Computed values

| crystal | symmetry | theory | mean intraband plasma frequency [eV] |
|---|---|---|---|
| Co2VAl | Fm-3m | r2SCAN, from the Fermi surface | 2.73 |
| Ti3Rh2 | P4/mmm | r2SCAN, from the Fermi surface | 4.07 |
| MnRhSi | Pnma | r2SCAN, from the Fermi surface | 3.25 |
| Co5Ga3 | Cmmm | r2SCAN, from the Fermi surface | 4.76 |
| CuSb | P63/mmc | r2SCAN, from the Fermi surface | 7.66 |
| Na2Rh12Si7 | P-6 | r2SCAN, from the Fermi surface | 1.72 |
| YCoAl2 | Cmcm | r2SCAN, from the Fermi surface | 3.62 |
| Zr2CoAl3 | R-3m | r2SCAN, from the Fermi surface | 2.55 |